First-principles data

## WSeTe (space group P63mc, #186), +1.5% biaxial strain in the (0001) plane, other dimensions held
PBE+D3(BJ) results
remark: doubtful
static dielectric constant ε0: 15.6

## AlN (space group Fm-3m)
GGA-PBE results
static dielectric constant ε0: 19.6
lab value: AlN (wurtzite, P63mc): static permittivity = 9 (at 1 MHz)

## LiInO2 (space group I41/amd, #141)
GGA-PBEsol results
static dielectric constant ε0: 23.1

## GaAl2N3 (space group Cmc21, #36), on the lattice of InAl2N3
GGA-PBE results
static dielectric constant ε0: 10.9